At the r2SCAN ΔSCF level, an O atom (neighbours In at 2.11 Å (which has 5 O), In at 2.25 Å (6 O), In at 2.27 Å (6 O), In at 2.39 Å (6 O)) in amorphous InGaZnO4 (cooled at 270 K/ps) (defect-free, quenched sample 3) (remark: not checked against measurements; a learned potential made the glass) shows an E_B(O 1s) − ⟨E_B(O 1s, defect-free film)⟩ of -0.32 eV.